Simulation summary

When the Ti–C complex (TiIn–CO) in c-In2O3 (charge +2, C1 symmetry, local vibrational mode: the highest of 2, mainly a stretch of O-C) is calculated with r2SCAN (remark: its lab check passed, but had no case like this), the harmonic frequency is 1026 1/cm, the harmonic frequency with ¹³C substituted for ¹²C at the defect C atom is 1003 1/cm and the harmonic frequency ω with an O atom 1.39 Å away from the defect's C labeled as ¹⁸O instead of ¹⁶O is 1003 1/cm.